Q: What does r²SCAN give for trigonal Cu2SiO3 (P-3)?
A: The formation energy from the elements is -1.6 eV/atom.

Q: What does r²SCAN give for hexagonal TaNb2N3 (P-6m2)?
A: The formation energy from the elements is -1.3 eV/atom.

Task: estimate the r²SCAN result for monoclinic ordered Hg0.5Cd0.25Zn0.25S (P2).
Answer: formation energy from the elements -0.5 eV/atom

Q: What does r²SCAN give for hexagonal Ti48Si15Bi (P-6m2)?
A: The formation energy from the elements is -0.4 eV/atom.

Task: estimate the r2SCAN+rVV10 result for OsC2O2I2 (Cc).
Answer: formation energy from the elements -0.6 eV/atom

Q: What does r2SCAN+rVV10 give for orthorhombic nickel chromate (NiCrO4) (Cmcm)?
A: The formation energy from the elements is -1.7 eV/atom.

Q: What does r2SCAN+rVV10 give for orthorhombic calcium thiosilicate (Ca2SiS4) (Pnma)?
A: The formation energy from the elements is -1.8 eV/atom.

Q: What does r²SCAN give for orthorhombic Nb2N3 (Fddd)?
A: The formation energy from the elements is -1.0 eV/atom.